Calculated properties

Crystal & System & Method & Remark & log10 of the net rate per site in s⁻¹ at 150 °C, ignoring competing reactions & log10 of the net rate per site in s⁻¹ at 250 °C, ignoring competing reactions & log10 of the net rate per site in s⁻¹ at 350 °C, ignoring competing reactions \\
\hline
a-SiO$_{2}$ (4.1 OH/nm²) & reaction O-H* + HfI4 → O-HfI3* + HI at a full inhibitor layer of trimethoxy(propyl)silane (bound by Si(nPr)(OMe)3 + H* → SiC5H13O2* + CH4O; 2.8 per nm²), lateral cell area 1.45 nm², under 10 Pa of gas & transition-state theory on r2SCAN+rVV10 & not checked against measurements; one patch of a glass that a learned potential made; the slab has a lower form; with estimated vibrations & -16.1 & -13.2 & -11.3 \\
amorphous Si$_{3}$N$_{4}$ with 4.3×10¹⁴ cm⁻² NH$_{2}$ and 4.3×10¹⁴ cm⁻² NH & reaction N-H* + Ru(EtCp)(dmpd) → N-Ru(EtCp)* + Hdmpd (Ru(EtCp)(dmpd) = (2,4-dimethylpentadienyl)(ethylcyclopentadienyl)ruthenium) at a full inhibitor layer of acetylacetone (enol) (bound by Hacac + NH2* → C5H7O2* + NH3; 3.4 per nm²), lateral cell area 1.16 nm², under 10 Pa of gas & transition-state theory on r2SCAN+rVV10 & not checked against measurements; from a constrained structure, not a true saddle; its edge-sharing tetrahedra may be unusually reactive; one patch of a glass that a learned potential made; other bonds change too; the final products' energy is unknown; the slab has a lower form; with estimated vibrations & -65.3 & -53.0 & -44.6 \\
a-HfO$_{2}$ (6.7 OH/nm²) & reaction O-H* + Hf(NMe2)4 → O-Hf(NMe2)3* + HNMe2 (Hf(NMe2)4 = tetrakis(dimethylamido)hafnium) at a full inhibitor layer of methanesulfonic acid (bound by MeSO3H + OH* → CH3SO3* + H2O; 4.2 per nm²), lateral cell area 1.19 nm², under 10 Pa of gas & transition-state theory on ωB97M-V//r2SCAN+rVV10 & not checked against measurements; a surface atom is drawn up, over an unknown barrier; from a constrained structure, not a true saddle; one patch of a glass that a learned potential made; other bonds change too; the top may be a constrained point on the way into the layer; with estimated vibrations & -14.6 & -13.3 & -12.4 \\
bare W(110) & reaction [C4H7O]* + Ru(tmm)(CO)3 → [C4H7O]Ru(tmm)(CO)2* + CO (Ru(tmm)(CO)3 = tricarbonyl(trimethylenemethane)ruthenium) at a full inhibitor layer of butanal (bound by butanal → C4H7O* + ½ H2; 4.0 per nm²), 1.48 nm² cell, gas at 10 Pa & transition-state theory on r2SCAN+rVV10 & not checked against measurements; from a constrained structure, not a true saddle; the final products' energy is unknown; with estimated vibrations & -33.1 & -27.4 & -23.5 \\
bare Ru(0001) surface & reaction Ru(tmm)(CO)3 → Ru(tmm)(CO)2* + CO* (Ru(tmm)(CO)3 = tricarbonyl(trimethylenemethane)ruthenium) at a full inhibitor layer of butanal (bound by butanal → C4H7O* + ½ H2; 3.8 per nm²), lateral cell area 1.57 nm², under 10 Pa of gas & transition-state theory on r2SCAN+rVV10 & not checked against measurements; from a constrained structure, not a true saddle; the inhibitors move aside, over an unknown barrier; the top may be a constrained point on the way into the layer; with estimated vibrations & -18.9 & -15.6 & -13.2 \\